First-principles data

| compound | system | theory | remark | H − H(separated reactants) at 298 K [kJ/mol] |
|---|---|---|---|---|
| the reactant complex of the gas-phase reaction HfCp2Cl2 + SiF(OH)(OSiH3)2 → Hf(OSiF(OSiH3)2)Cp2Cl + HCl | singlet; second reactant: a molecular model of a silanol beside a fluoride; surface modeled: silica | r2SCAN-D4//ωB97X-D3(BJ) | not checked against measurements | -40.6 |
| reactant complex of the gas-phase abstraction MoH2Cp2 + NH2 → MoHCp2 + NH3 | doublet | r2SCAN-D4//ωB97X-D3(BJ) | not checked against measurements | -13.1 |
| reactant complex of the gas-phase oxidative addition Ir(acac) + HI → IrH(acac)I | singlet; acac: acetylacetonate | ωB97M-V//ωB97X-D3(BJ) | not checked against measurements | -116.4 |
| the product complex of the gas-phase ligand exchange Rh(C2H4)2(acac) + Al(CH3)3 → Rh(C2H4)2(CH3) + Al(acac)(CH3)2 | singlet; acac: acetylacetonate | ωB97M-V//ωB97X-D3(BJ) | not checked against measurements | -144.9 |
| encounter complex for gas-phase conversion of Al(CH₃)₂Cl and BH₃ into AlH(CH₃)₂ and BH₂Cl by ligand exchange | singlet | PW6B95-D3(BJ)//ωB97X-D3(BJ) | not checked against measurements | -130.5 |
| reactant complex of the gas-phase reaction CoCp(CO) + Si(OH)(CH3)(OSiH3)2 → CoH(OSi(CH3)(OSiH3)2)Cp(CO) | triplet; second reactant: a molecular model of a silanol beside a methyl; surface modeled: a low-k organosilicate | r2SCAN-D4//ωB97X-D3(BJ) | not checked against measurements | -44.2 |
| gas-phase GaF₃ + TiCl₄ ligand-exchange product complex before dissociation into GaClF₂ and TiCl₃F | singlet | PW6B95-D3(BJ)//ωB97X-D3(BJ) | not checked against measurements | -156.9 |
| intermediate in the gas-phase ligand-exchange reaction TiI₄ + AlCl₃ → TiClI₃ + AlCl₂I | singlet, with both the old and the new bonds | ωB97M-V//ωB97X-D3(BJ) | not checked against measurements | -47.1 |
| reactant complex of the gas-phase ligand exchange Ni(CH2CHCH2)Cp + AlH3 → NiHCp + AlH2(CH2CHCH2) | singlet | ωB97M-V//ωB97X-D3(BJ) | not checked against measurements | -80.0 |
| reactant complex of the gas-phase reaction Ru(chd)(CO)2 + SiH(OSiH3)3 → RuH(Si(OSiH3)3)(chd)(CO)2 | singlet; second reactant: a molecular model of a hydride; surface modeled: silica; chd: 1,3-cyclohexadiene | r2SCAN-D4//ωB97X-D3(BJ) | not checked against measurements | -58.8 |
| encounter complex for gas-phase conversion of Ta(CH₃)₃Cl₂ and Si₂H₆ into TaH(CH₃)₃Cl and SiH₃SiH₂Cl by ligand exchange | singlet | PW6B95-D3(BJ)//ωB97X-D3(BJ) | not checked against measurements | -13.4 |
| intermediate in the gas-phase ligand-exchange reaction ScCl₃ + SiH₂Cl₂ → ScHCl₂ + SiHCl₃ | singlet, with both the old and the new bonds | ωB97M-V//ωB97X-D3(BJ) | not checked against measurements | 47.5 |
| product complex of the gas-phase silylation Cu(iPr-amd) + SiH4 → Cu(SiH3) + HiPr-amd | singlet; HiPr-amd: N,N'-diisopropylacetamidine, iPr-amd: N,N'-diisopropylacetamidinate | PBE0-D3(BJ)//ωB97X-D3(BJ) | not checked against measurements | -166.5 |
| gas-phase complex formed between MoO₂Cl₂ and CH₃OH prior to the addition step that gives MoO(CH₃O)(OH)Cl₂ | singlet | PBE0-D3(BJ)//ωB97X-D3(BJ) | not checked against measurements | -41.5 |
| precursor complex for gas-phase conversion of MoCl₅ and SiH(NH₂)₃ into MoHCl₄ and SiCl(NH₂)₃ | doublet; second reactant: a molecular model of a hydride on nitride; surface modeled: silicon nitride | PBE0-D3(BJ)//ωB97X-D3(BJ) | not checked against measurements | -105.5 |
| product complex that precedes separation into CH₃OH and Si(OH)(OSiH₃)₃ in the vapor-phase H₂O + Si(OCH₃)(OSiH₃)₃ reaction | singlet; second reactant: a molecular model of a methoxy group; surface modeled: silica | ωB97M-V//ωB97X-D3(BJ) | not checked against measurements | -26.8 |
| encounter complex for gas-phase conversion of CuCl and SiH₂Cl₂ into CuH and SiHCl₃ by ligand exchange | singlet | r2SCAN-D4//ωB97X-D3(BJ) | not checked against measurements | -107.9 |
| product complex for the gas-phase silylation reaction RhCl₃ + SiH₄ → Rh(SiH₃)Cl₂ + HCl | singlet | ωB97M-V//ωB97X-D3(BJ) | not checked against measurements; a ground state's spin is unsure | -151.5 |
| encounter complex for gas-phase conversion of ScBr₃ and AlH(CH₃)₂ into ScHBr₂ and Al(CH₃)₂Br by ligand exchange | singlet | PBE0-D3(BJ)//ωB97X-D3(BJ) | not checked against measurements | -141.9 |
| product complex that precedes separation into SiCl₃(CH₂CH₂CH₂) and Si(OH)(OSiH₃)₃ in the vapor-phase SiCl₃(CH₂CH₂CH₃) + Si(O)(OSiH₃)₃ reaction | doublet; second reactant: a molecular model of a non-bridging oxygen, which is an Si-O radical; surface modeled: silica | ωB97M-V//ωB97X-D3(BJ) | not checked against measurements | -112.4 |
| reactant complex (RC) for the insertion reaction AlH(CH₃)₂ + SiH₂ → Al(SiH₃)(CH₃)₂ in the gas phase | singlet | ωB97M-V//ωB97X-D3(BJ) | not checked against measurements | -135.7 |
| reactant complex of the gas-phase abstraction Mo(PhEt)2 + H → Mo(cyclo[C(CH2CH2)CHCHCHCHCH])(PhEt) + H2 | doublet; PhEt: ethylbenzene | r2SCAN-D4//ωB97X-D3(BJ) | not checked against measurements | -6.5 |
| oxidative-addition intermediate in the homogeneous gas reaction between Ni(CO)₃ and SiH₄ that produces NiH(SiH₃)(CO)₃ | singlet, with both the old and the new bonds | ωB97M-V//ωB97X-D3(BJ) | not checked against measurements | -30.0 |
| reactant complex of the gas-phase abstraction Pt(CH3)3Cp + H → Pt(CH2)(CH3)2Cp + H2 | doublet | ωB97M-V//ωB97X-D3(BJ) | not checked against measurements | 0.5 |